Computed values

According to PBEsol + Boltzmann transport, Mg2Ni3P (space group R-3m) (remark: the same calculation in r2SCAN missed its lab check) has an electron-phonon resistivity at 673 K along [100] of 59.4 μΩ·cm, an electron-phonon resistivity at 673 K along [001] of 21.4 μΩ·cm and a phonon-limited electrical resistivity at 673 K, averaged over directions of 37.3 μΩ·cm.
At the optB88-vdW//rev-vdW-DF2 level, a single Mo adatom on Mo(110) with F preadsorbed at 10.7 × 10¹⁴ atoms/cm² (slab area 1.12 × 10⁻¹⁴ cm² per cell) (remark: the same calculation in rev-vdW-DF2 missed its lab check on clean surfaces; the layer rearranges into a higher form than its reference, and a lower one may exist; the layer has a lower arrangement that the search missed) shows a formation energy with solid elemental Mo as reference of 1.53 eV and a ΔΔE_ads vs. clean surface (positive = weaker binding) of 0.50 eV.
At the PBEsol level, the (325̄1) twin in WC-type TaN (remark: not checked against measurements) shows a separation work of 4.01 J m-2.
At the r2SCAN+rVV10 level, SiH3(NiPr2) adsorbed on fluorinated β-Ga2O3(010), with 2.9 terminal F and 8.7 bridging F per nm² (coverage 0.73 per nm², reacted: split into SiC6H16N (on F) and H (on Ga), 1 Si-H bond opened) (remark: not checked against measurements; the surface is metastable, as it has a lower form; other products may be lower) shows a reactive adsorption energy from the gas (negative if exothermic) of -2.06 eV.